First-principles data

compound & system & functional & remark & theoretical VBM–CBM gap [eV] \\
\hline
GdScO3 crystallized in a perovskite lattice & (001) film at +2% biaxial strain, space group P21/m & HSE06 on r²SCAN+rVV10 geometries & not checked against measurements; 4f levels left out & 6.3 \\